First-principles data

Calculations on a mercury atom occupying a hafnium lattice site (HgHf) in baddeleyite-type HfO2 (spin-1/2 center with charge -3 and roughly C1 symmetry) with r²SCAN on HSE06 geometries (remark: this charge is never the stable one) yield a net spin magnetization summed over all Hf sites of 0.11 electrons, a net spin magnetization summed over all Hg sites of 0.43 electrons and a net spin magnetization summed over all O sites of 0.46 electrons.